amorphous InGaZnO4, O atom (bonded to 1 In, 1 Ga and 2 Zn; 3.92 Å from the defect) at an O vacancy holding one H (charge +1; as H on metal; the missing O was bonded to 1 In, 2 Ga and 1 Zn; nearest metals Zn at 2.0 Å, Ga at 2.2 Å, In at 2.3 Å, Zn at 3.3 Å and Ga at 3.4 Å) by r2SCAN (remark: not checked against measurements; a learned potential made the glass; includes a lasting rearrangement of the glass; without the cell's charged background, about 0.2 eV higher per unit of positive charge; with the core hole its sign may differ) → initial-state O 1s binding-energy shift (relative to its element's mean in the defect-free film) -0.84 eV, initial-state O 1s binding-energy shift (relative to the same atom without the defect) -0.06 eV